Simulation summary

At the DFT (r2SCAN) level, Hf$_{6}$Al$_{7}$(10$\bar{1}$1) surface in R$\bar{3}$m shows a surface formation energy of 1.94 J m⁻².